Calculated properties

Formula, Case, Method, Solute-to-nearest-Cu distance for the Ga solute [Å], Bader charge on the Ga solute atom [e], Voronoi polyhedral volume of the Ga solute atom [Å3]
Cu Σ5 (001) twist GB (fcc) with Ga, "most stable site, one solute atom per 0.64 nm²", DFT (r2SCAN), 2.62, 0.27, 13.3